Calculations on KBa$_2$Al$_2$F$_{11}$ in I4/mmm, #139 with r2SCAN (on a learned potential's structures, which DFT didn't relax again where its forces were small, with any size correction from that potential's own relaxations) yield an E$_m$ (He_i, lowest-barrier path) of 0.5 eV.